First-principles data

Task: estimate the r2SCAN result for Cr3AlN2 [No. 194].
Answer: transverse sound velocity v_t of the polycrystalline aggregate 4.924 km s⁻¹ and Debye temperature derived from elastic moduli 732.8 K

Task: estimate the rVV10 result for Sc2BiSbSe6 [No. 8].
Answer: average electron effective mass 0.42 m_0

Task: estimate the LDA result for Ca3FeRuS8 [No. 160].
Answer: net magnetic moment μ 0.28 μB per atom

Task: estimate the PBEsol result for ordered Ti0.75Zr0.25C [No. 65].
Answer: formation energy from the elements -0.86 eV atom⁻¹

Q: What does PET-OMAD-S (machine-learned potential) give for Sc4AuAg2In [No. 166]?
A: The cell volume per atom is 19.8 A^3/atom.

Q: What does OFR2 give for LiCrSe2 [R-3m]?
A: The hole effective mass (harmonic mean over directions) is 2.229 m_0 and the maximum atom-resolved spin moment is 3.022 Bohr magnetons.

Task: estimate the r2SCAN result for W2Cu [P63/mmc] (on the lattice of V2Cu).
Answer: calculated band gap 0.00 eV

Task: estimate the PBEsol result for MgSn2P2 [No. 166].
Answer: cell volume per atom 21.8 A^3/atom

Task: estimate the r2SCAN result for Al4SiC4 [P63mc] (-1% biaxial strain in the (0001) plane).
Answer: average electron effective mass 0.33 m_0

Q: What does N12 give for Ta2InSe2S2 [Cc] (Cc order with 71% unlike pairs) (remark: doubtful: it includes the strain energy of another functional's geometry)?
A: The energy difference ΔE with respect to the Imm2 ordered configuration is 1.019 meV/atom.

Task: estimate the AM05 result for Rh3NiAl4 [No. 123].
Answer: calculated band gap 0.00 eV

Q: What does SevenNet-0 (machine-learned potential) give for Sc2BiSbO8 [No. 65]?
A: The cell volume per atom is 12.8 A^3/atom.

Q: What does r2SCAN give for Ni4Sn3Sb [No. 12]?
A: The ρ is 8.702 g/cm³, the ⟨d_NN⟩ is 2.555 Å, the unit-cell edge length a is 10.09 Å, the b-axis lattice constant is 7.883 Å, the lattice parameter c is 8.498 Å and the β (conventional cell) is 126.4 degrees.

Task: estimate the r2SCAN result for TaMnNi5Rh [Pmmm].
Answer: unit-cell edge length a 3.657 Å, b-axis lattice constant 5.136 Å, lattice parameter c 5.166 Å, ρ 10.82 g/cm³, ⟨d_NN⟩ 2.531 Å and min. Mn–1NN distance 2.568 Å

Task: estimate the r2SCAN result for Mg2SnS4 [No. 121].
Answer: cell volume per atom 25.3 A^3/atom

Task: estimate the r2SCAN result for SrSnV2O8 [No. 164] (remark: doubtful: the cell's symmetry or starting geometry may have kept it from a lower structure).
Answer: calculated band gap 3.62 eV

Q: What does PET-MAD-S 1.6 (machine-learned potential) give for ZrTiPt10P2 [I4/mmm]?
A: The elastic constant C44 is 50.93 GPa, the Poisson's ratio (Voigt–Reuss–Hill average) is 0.343, the longitudinal sound velocity v_l (polycrystalline) is 4.175 km s⁻¹, the transverse sound velocity v_t of the polycrystalline aggregate is 2.040 km s⁻¹ and the Debye temperature derived from elastic moduli is 273.3 K.

Task: estimate the r²SCAN0 result for Sr3Mg2P4 [No. 12] (remark: doubtful).
Answer: calculated band gap 1.35 eV

Task: estimate the PBEsol result for Fe5Sn2Si [No. 65] (-1.5% [010] uniaxial strain) (remark: not the ground state).
Answer: cell volume per atom 12.5 A^3/atom

Task: estimate the PBEsol result for MgZr2Pt9 [No. 123].
Answer: cell volume per atom 15.6 A^3/atom

Q: What does PBEsol give for NbPt6Sn [No. 123]?
A: The cell volume per atom is 15.8 A^3/atom.

Task: estimate the r²SCAN+SOC result for Sr2AuAl [No. 38].
Answer: cell volume per atom 31.5 A^3/atom

Q: What does HSE06 give for RbK4CuAs2 [R-3m]?
A: The unit-cell edge length a is 5.746 Å, the lattice parameter c is 26.92 Å, the ρ is 2.946 g/cm³ and the ⟨d_NN⟩ is 3.032 Å.

Task: estimate the OFR2 result for H4CrO2Cl2 [No. 12] (parallel spins) (remark: doubtful: the cell isn't fully relaxed).
Answer: maximum atom-resolved spin moment 3.673 Bohr magnetons